First-principles data

crystal	symmetry	functional	result
Y2MgPdO6 (yttrium magnesium palladium oxide)	R-3	HSE06	theoretical smallest direct gap 3.70 eV; theoretical fundamental gap including spin–orbit effects 3.71 eV
Sr2ZnRhO6 (strontium zinc rhodium oxide)	Fm-3m	r2SCAN	Zn 3d PDOS per atom integrated over occupied states 9.9; DOS-weighted average of E − E_VBM over occupied Zn 3d states -4.64 eV; Rh 4d PDOS per atom integrated over occupied states 6.4; DOS-weighted average of E − E_VBM over occupied Rh 4d states -5.00 eV; O 2p PDOS per atom integrated over occupied states 5.1; DOS-weighted average of E − E_VBM over occupied O 2p states -2.37 eV
Y3Cu2Ga7	Cmmm	r2SCAN	unscreened plasma frequency 4.60 eV; root mean square (RMS) electron velocity on the Fermi surface 6.31 ×10⁵ m/s; ρλ 15.7 ×10⁻¹⁶ Ω m²; plasma frequency along the direction where it is lowest 2.60 eV; largest principal plasma frequency 5.53 eV; ρλ along the most favorable axis 11.5 ×10⁻¹⁶ Ω m²
Ba6RhP2Cl3	C2/m	r2SCAN+rVV10 shifted to the HSE06 gap	theoretical absorption onset relative to the band gap 0.03 eV; direct absorption onset at α = 10 μm⁻¹ 2.23 eV; α_direct at λ = 589 nm 4.7 per μm; ideal solar cell efficiency η (thickness L = 0.5 μm, direct absorption) 21.4 %